Computed values

| Compound | Symmetry | Case | Method | Result |
|---|---|---|---|---|
| tetragonal BiCuPd₆ | P4/mmm, no. 123 | Sb_Bi, 1-in-4 replacement | r2SCAN+SOC | substitution energy E_sub -0.8 eV |
| tetragonal AgIn₂MnSe₄ | I4̄2m, no. 121 | neutral Ag_In, cell size N_atoms = 32 | PBEsol+DMFT | largest long-lived d-shell local moment in the paramagnetic state 4.484 Bohr magnetons; maximum short-time (τ = 0) d-shell moment 4.528 Bohr magnetons |
| cubic AuBiNi | F4̄3m, no. 216 | neutral Au_Bi, 24-atom cell, chemical potentials of the pure elements | PET-MAD-S 1.6 (machine-learned potential) | ΔE_f 0.9 eV |
| monoclinic Al₃BNP₃ | Cm, no. 8 | (010) surface, slab thickness = 8.7 Å | DFT (r2SCAN) | specific surface energy 0.6 J/m^2 |